Calculated properties

Task: estimate the HSE06 on r2SCAN geometries result for an O atom (bonded to 2 In and 1 Ga; 2.89 Å from the defect) at an O vacancy holding one H (charge -1; as H on metal; the missing O was bonded to 1 In and 2 Ga; nearest metals Ga at 1.8 Å, In at 2.4 Å, Ga at 2.8 Å, In at 3.4 Å and Ga at 3.5 Å) in amorphous In-Ga-Zn oxide (In:Ga:Zn = 3:2:1) (remark: such values missed their lab check; a learned potential made the glass; it may ionize in a larger cell; metals trap two of the electrons, and in HSE06 such forms are almost never as stable as charge +1).
Answer: quadrupole coupling C_Q of ¹⁷O 6.02 MHz

Q: What does LAK on r2SCAN geometries give for an O atom (bonded to 1 In and 3 Ga at 1.85 to 2.54 Å) in a-In–Ga–Zn–O with cation ratio In:Ga:Zn = 4:1:1 (sample 7, generated by quenching, no defect introduced) (remark: such values missed their lab check; a learned potential made the glass; the sign means little, as η is near 1)?
A: The quadrupole coupling C_Q of ¹⁷O is -3.11 MHz.

Q: What does r2SCAN with semicore states give for an O atom (bonded to 2 In and 2 Zn at 1.98 to 2.15 Å) in amorphous In-Zn mixed oxide with a molar In-to-Zn ratio of 2:1 (sample 4, generated by quenching, no defect introduced) (remark: such values missed their lab check; a learned potential made the glass)?
A: The quadrupole coupling C_Q of ¹⁷O is -1.74 MHz.

Task: estimate the HSE06 on r2SCAN geometries result for an O atom (bonded to 4 In; 3.29 Å from the defect) at interstitial H (charge +1; as a hydroxyl; nearest metals Zn at 2.5 Å, In at 2.8 Å, In at 2.9 Å, In at 2.9 Å and In at 3.0 Å) in a-In–Ga–Zn–O with cation ratio In:Ga:Zn = 10:1:1 (remark: such values missed their lab check; a learned potential made the glass; the sign means little, as η is near 1).
Answer: quadrupole coupling C_Q of ¹⁷O 1.47 MHz

Q: What does LAK on r2SCAN geometries give for an O atom (of a hydroxyl; neighbours Zn at 1.97 Å (which has 4 O), Zn at 2.10 Å (3 O), Zn at 2.12 Å (4 O); H at 0.973 Å; 0.97 Å from the defect) at interstitial H (charge -1; as a hydroxyl; nearest metals Zn at 2.6 Å, Zn at 2.7 Å, Zn at 2.9 Å, Ga at 3.0 Å and In at 3.2 Å) in amorphous In-Ga-Zn oxide (In:Ga:Zn = 1:3:6) (remark: such values missed their lab check; a learned potential made the glass; it may ionize in a larger cell; metals trap two of the electrons, and in HSE06 such forms are almost never as stable as charge +1)?
A: The quadrupole coupling C_Q of ¹⁷O is -7.04 MHz and the field-gradient asymmetry η is 0.45.

Task: estimate the LAK on r2SCAN geometries result for an O atom (bonded to 3 Ga at 1.84 to 1.98 Å) in a-In–Ga–Zn–O with cation ratio In:Ga:Zn = 1:4:1 (sample 8, generated by quenching, no defect introduced) (remark: such values missed their lab check; a learned potential made the glass).
Answer: quadrupole coupling C_Q of ¹⁷O 5.29 MHz

Task: estimate the r2SCAN result for an O atom (neighbours Ga at 1.80 Å (which has 4 O), Ga at 1.85 Å (4 O), In at 2.28 Å (5 O); 3.38 Å from the defect) at an O vacancy (charge +2; the missing O was bonded to 1 In and 2 Ga; nearest metals Ga at 2.4 Å, In at 2.5 Å, Ga at 3.4 Å, In at 3.4 Å and Ga at 3.4 Å) in a-In–Ga–Zn–O with cation ratio In:Ga:Zn = 2:3:1 (remark: such values missed their lab check; a learned potential made the glass; includes a lasting rearrangement of the glass).
Answer: quadrupole coupling C_Q of ¹⁷O 3.48 MHz and field-gradient asymmetry η 0.14

Q: What does r2SCAN give for an O atom (bonded to 4 Zn; 3.21 Å from the defect) at an O vacancy (charge 0; the missing O was bonded to 4 Zn; nearest metals Zn at 1.6 Å, Zn at 1.7 Å, Zn at 1.8 Å, Zn at 2.4 Å and Zn at 3.4 Å) in amorphous In-Zn mixed oxide with a molar In-to-Zn ratio of 1:2 (remark: such values missed their lab check; a learned potential made the glass)?
A: The quadrupole coupling C_Q of ¹⁷O is 2.61 MHz and the field-gradient asymmetry η is 0.79.

Q: What does LAK on r2SCAN geometries give for an O atom (bonded to 1 In and 2 Ga; 2.91 Å from the defect) (the lower in coupling of 2 such) at an O vacancy (charge 0; the missing O was bonded to 1 In and 2 Ga; nearest metals Ga at 1.5 Å, In at 1.5 Å, Ga at 2.5 Å, Ga at 3.3 Å and In at 3.4 Å) in amorphous In-Ga oxide (In:Ga = 1:2) (remark: such values missed their lab check; a learned potential made the glass)?
A: The quadrupole coupling C_Q of ¹⁷O is -4.13 MHz.

Q: What does LAK on r2SCAN geometries give for an O atom (bonded to 2 Ga and 2 Zn; 3.98 Å from the defect) at an O vacancy holding two H (charge +2; as one H on metal and a hydroxyl; the missing O was bonded to 2 Ga and 1 Zn; nearest metals Ga at 1.5 Å, Zn at 2.4 Å, Ga at 2.5 Å, Zn at 3.1 Å and Zn at 3.3 Å) in amorphous Ga-Zn oxide (Ga:Zn = 1:1) (remark: such values missed their lab check; a learned potential made the glass; the sign means little, as η is near 1)?
A: The quadrupole coupling C_Q of ¹⁷O is 2.00 MHz.

Task: estimate the r2SCAN result for an O atom (bonded to 2 Ga and 2 Zn; to 2 Ga and 1 Zn without the defect; 3.85 Å from the defect) at an O vacancy with one H 2.3 Å away (charge -1; as H on metal; the missing O was bonded to 2 Ga and 1 Zn; the metals nearest to the vacant site are Ga at 1.6 Å, Ga at 1.8 Å, Zn at 2.5 Å, Zn at 2.9 Å and Zn at 3.3 Å) in amorphous Ga-Zn mixed oxide with a molar Ga-to-Zn ratio of 1:5 (remark: such values missed their lab check; a learned potential made the glass; metals trap two of the electrons, and in HSE06 such forms are almost never as stable as charge +1; the sign means little, as η is near 1).
Answer: quadrupole coupling C_Q of ¹⁷O -4.56 MHz and field-gradient asymmetry η 1

Task: estimate the HSE06 on r2SCAN geometries result for an O atom (bonded to 2 Ga and 2 Zn; 3.58 Å from the defect) at an O vacancy holding one H (charge +1; as H on metal; the missing O was bonded to 3 Ga; nearest metals Ga at 1.8 Å, Ga at 1.9 Å, Ga at 2.9 Å, Ga at 3.5 Å and Zn at 3.5 Å) in amorphous Ga-Zn mixed oxide with a molar Ga-to-Zn ratio of 2:1 (remark: such values missed their lab check; a learned potential made the glass).
Answer: quadrupole coupling C_Q of ¹⁷O -4.61 MHz

Task: estimate the LAK on r2SCAN geometries result for an O atom (bonded to 3 In and 1 Ga; 3.30 Å from the defect) at an O vacancy (charge +2; the missing O was bonded to 2 In and 1 Ga; nearest metals Ga at 2.1 Å, In at 2.2 Å, In at 2.3 Å, In at 3.1 Å and Zn at 3.4 Å) in a-In–Ga–Zn–O with cation ratio In:Ga:Zn = 3:1:1 (remark: such values missed their lab check; a learned potential made the glass).
Answer: quadrupole coupling C_Q of ¹⁷O 2.70 MHz

Task: estimate the LAK on r2SCAN geometries result for an O atom (bonded to 2 Ga and 1 Zn; 3.74 Å from the defect) at an O vacancy holding one H (charge -1; as H on metal; the missing O was bonded to 3 Ga; nearest metals Ga at 1.9 Å, Ga at 2.0 Å, Ga at 2.5 Å, Ga at 2.9 Å and Zn at 3.0 Å) in amorphous Ga-Zn mixed oxide with a molar Ga-to-Zn ratio of 5:1 (remark: such values missed their lab check; a learned potential made the glass; metals trap two of the electrons; includes a lasting rearrangement of the glass).
Answer: quadrupole coupling C_Q of ¹⁷O 4.29 MHz

Task: estimate the HSE06 on r2SCAN geometries result for an O atom (bonded to 2 In and 1 Zn; to 2 In and 2 Zn without the defect; 2.73 Å from the defect) at an O vacancy holding one H (charge +1; as H on metal; the missing O was bonded to 3 In and 1 Zn; nearest metals Zn at 2.0 Å, In at 2.3 Å, In at 2.4 Å, In at 2.8 Å and In at 2.8 Å) in a-In–Ga–Zn–O with cation ratio In:Ga:Zn = 5:1:6 (remark: such values missed their lab check; a learned potential made the glass).
Answer: quadrupole coupling C_Q of ¹⁷O 5.22 MHz

Q: What does LAK on r2SCAN geometries give for an O atom (bonded to 3 In and 1 Ga; 3.48 Å from the defect) at interstitial H (charge -1; as a hydroxyl; nearest metals Ga at 2.3 Å, Ga at 2.4 Å, In at 2.6 Å, In at 2.8 Å and Ga at 3.0 Å) in amorphous In-Ga mixed oxide with a molar In-to-Ga ratio of 2:1 (remark: such values missed their lab check; a learned potential made the glass; it may ionize in a larger cell; metals trap two of the electrons, and in HSE06 such forms are almost never as stable as charge +1; includes a lasting rearrangement of the glass)?
A: The quadrupole coupling C_Q of ¹⁷O is -2.97 MHz.

Task: estimate the r2SCAN result for an O atom (bonded to 1 Ga and 2 Zn; 3.72 Å from the defect) at interstitial H (charge -1; as a hydroxyl; nearest metals Zn at 2.4 Å, Zn at 2.4 Å, Zn at 2.7 Å, Zn at 2.9 Å and Ga at 3.3 Å) in amorphous Ga-Zn mixed oxide with a molar Ga-to-Zn ratio of 1:2 (remark: such values missed their lab check; a learned potential made the glass; metals trap two of the electrons, and in HSE06 such forms are almost never as stable as charge +1; includes a lasting rearrangement of the glass).
Answer: quadrupole coupling C_Q of ¹⁷O 4.42 MHz and field-gradient asymmetry η 0.76

Q: What does LAK on r2SCAN geometries give for an O atom (bonded to 1 In and 4 Zn; 4.00 Å from the defect) at interstitial H (charge -1; as H on metal; nearest metals In at 1.8 Å, Zn at 1.8 Å, Zn at 2.8 Å, Zn at 2.9 Å and Zn at 3.0 Å) in amorphous In-Zn mixed oxide with a molar In-to-Zn ratio of 1:5 (remark: such values missed their lab check; a learned potential made the glass; usually not the lowest form at this charge; the sign means little, as η is near 1)?
A: The quadrupole coupling C_Q of ¹⁷O is -1.46 MHz.

Q: What does HSE06 on r2SCAN geometries give for an O atom (bonded to 2 In and 2 Zn; 3.85 Å from the defect) at an O vacancy holding one H (charge +1; as H on metal; the missing O was bonded to 1 In and 3 Zn; nearest metals In at 1.8 Å, Zn at 2.1 Å, Zn at 2.3 Å, Zn at 3.1 Å and Zn at 3.3 Å) in amorphous In-Zn mixed oxide with a molar In-to-Zn ratio of 1:1 (remark: such values missed their lab check; a learned potential made the glass; includes a lasting rearrangement of the glass)?
A: The quadrupole coupling C_Q of ¹⁷O is -1.86 MHz.

Task: estimate the LAK on r2SCAN geometries result for an O atom (bonded to 1 In, 2 Ga and 1 Zn; 2.83 Å from the defect) at an O vacancy with one H 3.6 Å away (charge -1; as H on metal; the missing O was bonded to 2 In and 1 Ga; the metals nearest to the vacant site are Zn at 1.5 Å, In at 1.9 Å, Zn at 2.1 Å, Zn at 2.6 Å and Ga at 3.0 Å) in amorphous InGaZnO4 cooled from the melt at 270 K/ps (remark: such values missed their lab check; a learned potential made the glass; metals trap two of the electrons, and in HSE06 such forms are almost never as stable as charge +1; includes a lasting rearrangement of the glass).
Answer: quadrupole coupling C_Q of ¹⁷O -2.94 MHz

Task: estimate the r2SCAN with semicore states result for an O atom (bonded to 4 In at 2.04 to 2.38 Å) in amorphous In2O3 (sample 5, generated by quenching, no defect introduced) (remark: such values missed their lab check; a learned potential made the glass).
Answer: quadrupole coupling C_Q of ¹⁷O 3.53 MHz

Q: What does HSE06 on r2SCAN geometries give for an O atom (bonded to 3 In and 1 Ga; to 2 In and 1 Ga without the defect; 3.30 Å from the defect) at an O vacancy with one H 2.1 Å away (charge -1; as H on metal; the missing O was bonded to 2 In and 1 Ga; the metals nearest to the vacant site are Ga at 1.6 Å, In at 2.0 Å, In at 2.2 Å, In at 3.7 Å and Ga at 3.7 Å) in amorphous In-Ga mixed oxide with a molar In-to-Ga ratio of 1:1 (remark: such values missed their lab check; a learned potential made the glass; it may ionize in a larger cell; metals trap two of the electrons, and in HSE06 such forms are almost never as stable as charge +1)?
A: The quadrupole coupling C_Q of ¹⁷O is 4.17 MHz.

Task: estimate the LAK on r2SCAN geometries result for an O atom (bonded to 2 Ga and 2 Zn; 3.69 Å from the defect) at an O vacancy (charge 0; the missing O was bonded to 4 Zn; nearest metals Zn at 1.6 Å, Zn at 1.7 Å, Zn at 1.8 Å, Zn at 1.8 Å and Ga at 3.5 Å) in amorphous In-Ga-Zn oxide (In:Ga:Zn = 1:1:4) (remark: such values missed their lab check; a learned potential made the glass).
Answer: quadrupole coupling C_Q of ¹⁷O 1.70 MHz

Task: estimate the HSE06 on r2SCAN geometries result for an O atom (bonded to 3 In and 1 Zn; 2.88 Å from the defect) at an O vacancy holding one H (charge -1; as H on metal; the missing O was bonded to 2 In and 2 Zn; nearest metals Zn at 1.9 Å, In at 1.9 Å, Zn at 2.1 Å, In at 2.4 Å and Zn at 2.7 Å) in amorphous In-Zn mixed oxide with a molar In-to-Zn ratio of 1:3 (remark: such values missed their lab check; a learned potential made the glass; it may ionize in a larger cell; metals trap two of the electrons, and in HSE06 such forms are almost never as stable as charge +1; the sign means little, as η is near 1).
Answer: quadrupole coupling C_Q of ¹⁷O 3.36 MHz